formula & symmetry & system & method & remark & result \\
\hline
Ga$_3$BAs$_4$ & #1 & silicon dopant on a boron site, 1 out of 4 & r2SCAN+D4 & doubtful: it includes the strain energy of another functional's geometry & substitution energy -0.13 eV \\
ReCoSr$_2$O$_6$ & #14 & neutral vacancy on the rhenium sublattice, supercell of 40 atoms & r²SCAN & not the ground state; doubtful & total magnetization of the cell 15 μ_B \\
Y$_3$Ge$_2$Si$_2$(001) slab & #12 & 13.4-Å-thick slab & r²SCAN & - & average nearest-neighbor distance ⟨d$_{NN}$⟩ 2.633 Å; film thickness (nucleus to nucleus) 11.53 Å; minimum atomic pair distance r$_{min}$ 2.392 Å \\
InAgY$_4$ & #123 & - & LDA & - & density of states within about 0.2 eV of the Fermi energy 1.349 states/eV per atom \\